Simulation summary

H₁₂CuSiN₂O₆ (P-1)
functional: r2SCAN+D3(BJ)
direction-averaged hole mass m_h (harmonic mean): 1.896 m_e
largest local magnetic moment (spin contribution): 0.641 Bohr magnetons

AgAlTe₂ (I-42d), +1.6% biaxial (001) strain at constant perpendicular cell length
functional: rev-vdW-DF2
direction-averaged hole mass m_h (harmonic mean): 0.231 m_e
strain energy per atom: 4.594 meV per atom
⟨σ_∥⟩ (tension positive): 1.414 GPa

InAl₃P₂As₂ (Pm), under biaxial strain of +0.8% in the (001) plane
functional: DFT (LDA)
direction-averaged hole mass m_h (harmonic mean): 0.189 m_e

monoclinic HfO2 (P21/c), -2.25% biaxial strain in the (001) plane
functional: vdW-DF-cx
remark: doubtful
direction-averaged hole mass m_h (harmonic mean): 3.266 m_e